DFT results

r2SCAN with HSE06 band edges predicts that a calcium dopant on a dysprosium site in B-type dysprosia (4i site at (0.47, 0, 0.19)) (remark: 4f levels left out) has an acceptor level (0/1-) above Ev of 1.04 eV and an acceptor level (0/1-) below Ec of 4.52 eV. HSE06 gives a native selenium interstitial in defect chalcopyrite HgAl2Se4 (#82) a double donor level (2+/1+) above Ev of 1.08 eV, a double donor level (2+/1+) below Ec of 1.33 eV, a donor level (1+/0) above Ev of 1.11 eV and a donor level (1+/0) below Ec of 1.30 eV.